Relaxed structures from a DFT study of Zn on Fe's site in Fe (Im-3m)

They can include metastable forms and reference structures, such as a clean host or a free molecule. Learned potentials proposed many of the starting structures, and made any amorphous part.

A periodic cell (Fe127Zn, net moment 283.3 μB), relaxed in RPBE:
128
Lattice="0 11.4422 0 11.4422 0 0 0 0 -11.4422" pbc="T T T"
Fe 0.001 0 -11.436
Fe 4.291 1.431 -10.014
Fe 7.152 1.431 -10.014
Fe 1.451 1.451 -10.034
Fe 9.992 1.45 -10.034
Fe 1.431 4.291 -10.014
Fe 4.294 4.294 -10.016
Fe 7.149 4.294 -10.016
Fe 10.013 4.291 -10.014
Fe 4.294 7.149 -10.016
Fe 7.149 7.149 -10.016
Fe 1.431 7.152 -10.014
Fe 10.012 7.152 -10.014
Fe 1.451 9.992 -10.034
Fe 4.291 10.012 -10.014
Fe 7.152 10.012 -10.014
Fe 9.992 9.992 -10.034
Zn 0.001 0 -8.584
Fe 2.853 0 -8.584
Fe 5.722 0 -8.583
Fe 8.59 0 -8.584
Fe 0.001 2.853 -8.583
Fe 2.866 2.866 -8.584
Fe 5.722 2.864 -8.584
Fe 8.577 2.866 -8.583
Fe 0.001 5.721 -8.584
Fe 2.864 5.721 -8.584
Fe 5.722 5.721 -8.583
Fe 8.579 5.721 -8.584
Fe 0.001 8.59 -8.584
Fe 2.866 8.577 -8.583
Fe 5.722 8.579 -8.584
Fe 8.577 8.577 -8.584
Fe 4.291 1.431 -7.153
Fe 7.152 1.431 -7.153
Fe 1.431 4.291 -7.153
Fe 4.294 4.294 -7.151
Fe 7.15 4.294 -7.151
Fe 10.012 4.291 -7.153
Fe 4.294 7.149 -7.151
Fe 7.15 7.149 -7.151
Fe 1.431 7.152 -7.153
Fe 10.013 7.152 -7.153
Fe 4.291 10.012 -7.153
Fe 7.152 10.012 -7.153
Fe 1.451 1.451 -7.133
Fe 9.992 1.451 -7.133
Fe 1.451 9.992 -7.133
Fe 9.992 9.992 -7.133
Fe 0.001 0 -5.731
Fe 2.866 0 -5.718
Fe 5.722 0 -5.72
Fe 8.577 0 -5.718
Fe 0.001 2.866 -5.718
Fe 2.874 2.873 -5.711
Fe 5.722 2.865 -5.718
Fe 8.57 2.873 -5.711
Fe 0.001 5.721 -5.72
Fe 2.866 5.721 -5.718
Fe 5.722 5.721 -5.723
Fe 8.578 5.721 -5.718
Fe 0.001 8.577 -5.718
Fe 2.874 8.57 -5.711
Fe 5.722 8.577 -5.719
Fe 8.57 8.57 -5.711
Fe 1.431 1.431 -4.293
Fe 4.294 1.433 -4.29
Fe 7.149 1.433 -4.29
Fe 10.012 1.431 -4.293
Fe 1.433 4.294 -4.29
Fe 4.297 4.296 -4.287
Fe 7.147 4.296 -4.287
Fe 10.01 4.294 -4.29
Fe 1.433 7.149 -4.29
Fe 4.297 7.146 -4.288
Fe 7.147 7.147 -4.288
Fe 10.011 7.149 -4.29
Fe 1.431 10.012 -4.293
Fe 4.294 10.01 -4.29
Fe 7.15 10.01 -4.29
Fe 10.012 10.012 -4.293
Fe 0.001 0 -2.862
Fe 2.864 0 -2.862
Fe 5.722 0 -2.862
Fe 8.579 0 -2.862
Fe 0.001 2.864 -2.862
Fe 2.866 2.865 -2.862
Fe 5.722 2.861 -2.862
Fe 8.578 2.865 -2.862
Fe 0.001 5.721 -2.862
Fe 2.861 5.721 -2.862
Fe 5.722 5.721 -2.862
Fe 8.582 5.721 -2.862
Fe 0.001 8.579 -2.862
Fe 2.866 8.577 -2.862
Fe 5.722 8.582 -2.862
Fe 8.578 8.577 -2.862
Fe 1.431 1.431 -1.432
Fe 4.294 1.433 -1.435
Fe 7.149 1.433 -1.435
Fe 10.012 1.431 -1.432
Fe 1.433 4.294 -1.435
Fe 4.297 4.296 -1.437
Fe 7.147 4.296 -1.437
Fe 10.01 4.294 -1.435
Fe 1.433 7.149 -1.435
Fe 4.297 7.147 -1.437
Fe 7.147 7.147 -1.437
Fe 10.01 7.149 -1.435
Fe 1.431 10.012 -1.432
Fe 4.294 10.01 -1.435
Fe 7.149 10.01 -1.435
Fe 10.012 10.012 -1.432
Fe 2.866 0 -0.007
Fe 5.722 0 -0.005
Fe 8.577 0 -0.007
Fe 0.001 2.866 -0.007
Fe 2.873 2.873 -0.014
Fe 5.722 2.865 -0.006
Fe 8.57 2.873 -0.014
Fe 0.001 5.721 -0.005
Fe 2.866 5.721 -0.006
Fe 5.722 5.721 -0.002
Fe 8.578 5.721 -0.006
Fe 0.001 8.577 -0.007
Fe 2.874 8.57 -0.014
Fe 5.722 8.577 -0.006
Fe 8.57 8.57 -0.014

A periodic cell (Fe127Zn, net moment 283.6 μB), relaxed in RPBE:
128
Lattice="0 11.4422 0 11.4422 0 0 0 0 -11.4422" pbc="T T T"
Fe 0 0 -11.436
Fe 1.449 1.449 -10.031
Fe 4.291 1.43 -10.012
Fe 7.152 1.43 -10.012
Fe 9.993 1.449 -10.031
Fe 1.43 4.291 -10.012
Fe 4.293 4.293 -10.013
Fe 7.149 4.293 -10.013
Fe 10.012 4.291 -10.012
Fe 4.293 7.149 -10.013
Fe 7.149 7.149 -10.013
Fe 1.43 7.152 -10.012
Fe 10.012 7.152 -10.012
Fe 1.449 9.993 -10.031
Fe 4.291 10.012 -10.012
Fe 7.152 10.012 -10.012
Fe 9.993 9.993 -10.031
Zn 0 0 -8.582
Fe 2.854 0 -8.582
Fe 5.721 0 -8.582
Fe 8.588 0 -8.582
Fe 0 2.854 -8.582
Fe 2.865 2.865 -8.582
Fe 5.721 2.863 -8.582
Fe 8.577 2.865 -8.582
Fe 0 5.721 -8.582
Fe 2.863 5.721 -8.582
Fe 5.721 5.721 -8.582
Fe 8.579 5.721 -8.582
Fe 0 8.588 -8.582
Fe 2.865 8.577 -8.582
Fe 5.721 8.579 -8.582
Fe 8.577 8.577 -8.582
Fe 4.291 1.43 -7.151
Fe 7.152 1.43 -7.151
Fe 1.43 4.291 -7.151
Fe 10.012 4.291 -7.151
Fe 1.43 7.152 -7.151
Fe 10.012 7.152 -7.151
Fe 4.291 10.012 -7.151
Fe 7.152 10.012 -7.151
Fe 1.449 1.449 -7.132
Fe 9.993 1.449 -7.132
Fe 4.293 4.293 -7.15
Fe 7.149 4.293 -7.15
Fe 4.293 7.149 -7.15
Fe 7.149 7.149 -7.15
Fe 1.449 9.993 -7.132
Fe 9.993 9.993 -7.132
Fe 0 0 -5.728
Fe 2.865 0 -5.716
Fe 5.721 0 -5.719
Fe 8.577 0 -5.716
Fe 0 2.865 -5.716
Fe 2.873 2.873 -5.709
Fe 5.721 2.865 -5.717
Fe 8.57 2.873 -5.709
Fe 0 5.721 -5.719
Fe 2.865 5.721 -5.717
Fe 5.721 5.721 -5.722
Fe 8.577 5.721 -5.717
Fe 0 8.577 -5.716
Fe 2.873 8.57 -5.709
Fe 5.721 8.577 -5.717
Fe 8.57 8.57 -5.709
Fe 1.43 1.43 -4.291
Fe 4.293 1.432 -4.288
Fe 7.149 1.432 -4.288
Fe 10.012 1.43 -4.291
Fe 1.432 4.293 -4.288
Fe 4.296 4.296 -4.286
Fe 7.146 4.296 -4.286
Fe 10.01 4.293 -4.288
Fe 1.432 7.149 -4.288
Fe 4.296 7.146 -4.286
Fe 7.146 7.146 -4.286
Fe 10.01 7.149 -4.288
Fe 1.43 10.012 -4.291
Fe 4.293 10.01 -4.288
Fe 7.149 10.01 -4.288
Fe 10.012 10.012 -4.291
Fe 0 0 -2.861
Fe 2.863 0 -2.861
Fe 5.721 0 -2.861
Fe 8.579 0 -2.861
Fe 0 2.863 -2.861
Fe 2.865 2.865 -2.861
Fe 5.721 2.86 -2.861
Fe 8.577 2.865 -2.861
Fe 0 5.721 -2.861
Fe 2.86 5.721 -2.861
Fe 5.721 5.721 -2.861
Fe 8.583 5.721 -2.861
Fe 0 8.579 -2.861
Fe 2.865 8.577 -2.861
Fe 5.721 8.583 -2.861
Fe 8.577 8.577 -2.861
Fe 1.43 1.43 -1.43
Fe 4.293 1.432 -1.433
Fe 7.149 1.432 -1.433
Fe 10.012 1.43 -1.43
Fe 1.432 4.293 -1.433
Fe 4.296 4.296 -1.436
Fe 7.146 4.296 -1.436
Fe 10.01 4.293 -1.433
Fe 1.432 7.149 -1.433
Fe 4.296 7.146 -1.436
Fe 7.146 7.146 -1.436
Fe 10.01 7.149 -1.433
Fe 1.43 10.012 -1.43
Fe 4.293 10.01 -1.433
Fe 7.149 10.01 -1.433
Fe 10.012 10.012 -1.43
Fe 2.865 0 -0.005
Fe 5.721 0 -0.002
Fe 8.577 0 -0.005
Fe 0 2.865 -0.005
Fe 2.873 2.873 -0.012
Fe 5.721 2.865 -0.005
Fe 8.57 2.873 -0.012
Fe 0 5.721 -0.002
Fe 2.865 5.721 -0.005
Fe 5.721 5.721 0.001
Fe 8.577 5.721 -0.005
Fe 0 8.577 -0.005
Fe 2.873 8.57 -0.012
Fe 5.721 8.577 -0.005
Fe 8.57 8.57 -0.012

A periodic cell (Fe127Zn, net moment 265 μB), relaxed in PBEsol:
128
Lattice="0 11.1466 0 11.1466 0 0 0 0 -11.1466" pbc="T T T"
Fe 0 0 -11.127
Fe 1.418 1.418 -9.778
Fe 4.182 1.394 -9.754
Fe 6.964 1.394 -9.754
Fe 9.728 1.418 -9.778
Fe 1.394 4.182 -9.754
Fe 4.181 4.181 -9.754
Fe 6.965 4.181 -9.754
Fe 9.752 4.182 -9.754
Fe 1.394 6.964 -9.754
Fe 4.181 6.965 -9.754
Fe 6.965 6.965 -9.754
Fe 9.752 6.964 -9.754
Fe 1.418 9.728 -9.778
Fe 9.728 9.728 -9.778
Fe 4.182 9.752 -9.754
Fe 6.964 9.752 -9.754
Zn 0 0 -8.36
Fe 2.767 0 -8.36
Fe 5.573 0 -8.36
Fe 8.379 0 -8.36
Fe 0 2.767 -8.36
Fe 2.791 2.791 -8.36
Fe 5.573 2.787 -8.36
Fe 8.356 2.791 -8.36
Fe 0 5.573 -8.36
Fe 2.787 5.573 -8.36
Fe 5.573 5.573 -8.36
Fe 8.36 5.573 -8.36
Fe 0 8.379 -8.36
Fe 2.791 8.356 -8.36
Fe 5.573 8.36 -8.36
Fe 8.356 8.356 -8.36
Fe 4.182 1.394 -6.966
Fe 6.964 1.394 -6.966
Fe 1.394 4.182 -6.966
Fe 4.181 4.181 -6.966
Fe 6.965 4.181 -6.966
Fe 9.752 4.182 -6.966
Fe 1.394 6.964 -6.966
Fe 4.181 6.965 -6.966
Fe 6.965 6.965 -6.966
Fe 9.752 6.964 -6.966
Fe 4.182 9.752 -6.966
Fe 6.964 9.752 -6.966
Fe 1.418 1.418 -6.942
Fe 9.728 1.418 -6.942
Fe 1.418 9.728 -6.942
Fe 9.728 9.728 -6.942
Fe 0 0 -5.593
Fe 2.791 0 -5.569
Fe 5.573 0 -5.573
Fe 8.356 0 -5.569
Fe 0 2.791 -5.569
Fe 2.794 2.794 -5.565
Fe 5.573 2.788 -5.572
Fe 8.352 2.794 -5.565
Fe 0 5.573 -5.573
Fe 2.788 5.573 -5.572
Fe 5.573 5.573 -5.573
Fe 8.358 5.573 -5.572
Fe 0 8.356 -5.569
Fe 2.794 8.352 -5.565
Fe 5.573 8.358 -5.572
Fe 8.352 8.352 -5.565
Fe 1.394 1.394 -4.178
Fe 4.181 1.394 -4.178
Fe 6.965 1.394 -4.178
Fe 9.752 1.394 -4.178
Fe 1.394 4.181 -4.178
Fe 4.182 4.182 -4.178
Fe 6.964 4.182 -4.178
Fe 9.752 4.181 -4.178
Fe 1.394 6.965 -4.178
Fe 4.182 6.964 -4.178
Fe 6.964 6.964 -4.178
Fe 9.752 6.965 -4.178
Fe 1.394 9.752 -4.178
Fe 4.181 9.752 -4.178
Fe 6.965 9.752 -4.178
Fe 9.752 9.752 -4.178
Fe 0 0 -2.787
Fe 2.787 0 -2.787
Fe 5.573 0 -2.787
Fe 8.36 0 -2.787
Fe 0 2.787 -2.787
Fe 2.788 2.788 -2.787
Fe 5.573 2.787 -2.787
Fe 8.358 2.788 -2.787
Fe 0 5.573 -2.787
Fe 2.787 5.573 -2.787
Fe 5.573 5.573 -2.787
Fe 8.359 5.573 -2.787
Fe 0 8.36 -2.787
Fe 2.788 8.358 -2.787
Fe 5.573 8.359 -2.787
Fe 8.358 8.358 -2.787
Fe 1.394 1.394 -1.396
Fe 4.181 1.394 -1.395
Fe 6.965 1.394 -1.395
Fe 9.752 1.394 -1.396
Fe 1.394 4.181 -1.395
Fe 4.182 4.182 -1.396
Fe 6.964 4.182 -1.396
Fe 9.752 4.181 -1.395
Fe 1.394 6.965 -1.395
Fe 4.182 6.964 -1.396
Fe 6.964 6.964 -1.396
Fe 9.752 6.965 -1.395
Fe 1.394 9.752 -1.396
Fe 4.181 9.752 -1.395
Fe 6.965 9.752 -1.395
Fe 9.752 9.752 -1.396
Fe 2.791 0 -0.004
Fe 5.573 0 0
Fe 8.356 0 -0.004
Fe 0 2.791 -0.004
Fe 2.794 2.794 -0.008
Fe 5.573 2.788 -0.002
Fe 8.352 2.794 -0.008
Fe 0 5.573 0
Fe 2.788 5.573 -0.002
Fe 5.573 5.573 0
Fe 8.358 5.573 -0.002
Fe 0 8.356 -0.004
Fe 2.794 8.352 -0.008
Fe 5.573 8.358 -0.002
Fe 8.352 8.352 -0.008
